a model fitted to full electron-phonon transport (PBEsol, on bands fitted to HSE06's) gives WSeS (space group P6_3mc) (carriers: holes) a best power factor with holes, as a mean over directions, by a model fitted to full matrix elements of 40 μW/(cm K²). a model fitted to full electron-phonon transport (PBEsol, on bands fitted to HSE06's, with spin-orbit coupling) predicts that wurtzite BeTe (carriers: holes) has a best power factor with holes, as a mean over directions, by a model fitted to full matrix elements of 20 μW/(cm K²).